crystal	space group	theory	average distance between Ba and its 20 nearest neighbours [Å]	average distance between Sr and its 20 nearest neighbours [Å]
monoclinic ordered Ba₀.₅Sr₀.₅Mg₅Ni₂	C2/m	r2SCAN	3.751	3.737